At the LDA level, monoclinic P21/c ZrO₂ doped with 6.25% Ge on the cation sites (epitaxially strained to the (001) plane of the polar phase at -1% biaxial strain, in its own lowest-energy orientation, single Zr₃₀Ge₂O₆₄ SQS) (remark: not checked against measurements) shows a mean static permittivity (at fixed strain) of 19.2, a static permittivity normal to the film (at fixed strain, with its long axis along the film's normal and its twofold axis in the film's plane) of 16.1, a mean optical permittivity of 5.30, a lowest principal static permittivity (at fixed strain) of 15.9, a middle principal static permittivity (at fixed strain) of 20.4 and a highest principal static permittivity (at fixed strain) of 21.4.